DFT results

Formula; Theory; Remark; Formation energy relative to CH4(g), H2O(g) and H2(g) [eV]
CH3CH(CH3)O/γ-TiAl(110) (Al-terminated); optB88-vdW//rev-vdW-DF2; the same calculation in rev-vdW-DF2 missed its lab check; 0.47